First-principles data

uncovered (110) face of tungsten, surface W atom (bonded to 10 W, and to P of the adsorbate; 0.1 Å above the adsorbate-free surface's top heavy atom) beside intact adsorbed PH3, coverage 0.88 per nm² by r2SCAN ΔSCF on r2SCAN+rVV10 geometries (remark: its lab check passed, but had no case like this; at best metastable, as a reacted form is lower) → W 4f7/2 core-level binding energy relative to EF (calibrated against one experimental peak) 30.98 eV, EB(W 4f7/2) − EB(substrate W 4f7/2) -0.42 eV, initial-state part of BE(W 4f7/2) − BE(substrate W 4f7/2) -0.32 eV, core-hole screening contribution to the W 4f7/2 BE shift relative to the substrate signal -0.10 eV